In2GaN3 in C2221, neutral Ga interstitial, 24-atom cell, from the pure elements / PBEsol / E$_{form}$: 5.44 eV
tetragonal LaRuPdSi$_2$ in I-4m2 / vdW-DF2 (remark: doubtful: it includes the strain energy of another functional's geometry) / E$_f$: -0.59 eV/atom
orthorhombic InNiO$_3$ (001) surface in Pnma, 10.2 Å thick / PBEsol (remark: doubtful) / work function: 5.71 eV
tetragonal Hf$_5$AlPb$_2$ (101) surface in I4/mcm, 9.8 Å thick / HSE06 (remark: doubtful: it includes the strain energy of another functional's geometry) / surface energy σ: 1.63 J/m^2
Co$_3$Cu, (11-20) film, film thickness ~7 Å, {110}-oriented with respect to the parent cubic axes, Pt in place of the outermost Cu / r2SCAN / work function: 4.71 eV
rhombohedral Ca$_4$IrO$_6$ in R-3c, indium incorporated on the iridium sublattice ($\mathrm{In_{Ir}}$), 1 out of 4 / r2SCAN / substitution energy E$_{sub}$: -1.34 eV
tetragonal TiW$_4$ (110) surface in I4/m, 5.0 Å thick / r2SCAN+rVV10 / mean density of states in a window of roughly ±0.2 eV centred on E$_F$: 0.871 states/eV per atom
rhombohedral CsTcCl$_6$ in R-3m, neutral technetium vacancy ($\mathrm{V_{Tc}}$), 32-atom supercell, elemental reference states / rMS-RPBEl (remark: doubtful: it includes the strain energy of another functional's geometry) / E$_{form}$: 8.36 eV
hexagonal Co (cobalt) in P6/mmm / LDA / magnetic moment: 1.57 Bohr magnetons per atom; vs experimental value: Co (P63/mmc): saturation moment per atom = 1.7 μB (0 K)
Hf2Rh2In in P4/mbm, (101) surface, 10.3 Å film / PBEsol / work function: 3.77 eV
tetragonal Ti$_2$C (dititanium carbide) in I4$_1$/amd, iron incorporated on the titanium sublattice ($\mathrm{Fe_{Ti}}$), 1 out of 16 / HISS / mean density of states in a window of roughly ±0.4 eV centred on E$_F$: 0.335 states/eV per atom / spin polarization around the Fermi energy: 8.68 % / total magnetic moment per cell: 3.656 μB / maximum local spin moment: 3.192 μB
orthorhombic LaOs$_2$B$_2$ in Fddd, neutral boron vacancy ($\mathrm{V_{B}}$), 30-site supercell / r2SCAN / mean density of states in a window of roughly ±0.4 eV centred on E$_F$: 0.451 states/eV per atom